Calculated properties

* Ba2BiI (space group R-3m): DFT (r2SCAN) formation energy per atom -1.59 eV per atom
* GdSn3N5 (space group Cmcm): DFT (PBE) density 8.16 g/cm³, formation energy with respect to competing phases 264 meV atom⁻¹, cohesive energy 4.48 eV per atom
* CsAgF5 (space group P2_1): DFT (r2SCAN) calculated Eg^dir 1.07 eV
* MnFeO3 (space group P-1): r2SCAN+U+rVV10 mean atomic volume 10.1 Å3/atom
* dicesium disulfide (Cs2S2) (space group P-62m): r2SCAN+rVV10 formation energy per atom -1.15 eV per atom
* WRe2B6 (space group Cmcm): DFT (r2SCAN) shear modulus 283 GPa, modulus of elasticity 666 GPa
* double perovskite Sr2MnTeO6 (space group P2_1/c): r2SCAN+U mean atomic volume 13.0 Å3/atom
* Li3AlSb2 (space group I-42d): DFT (PBE) mean atomic volume 22.7 Å3/atom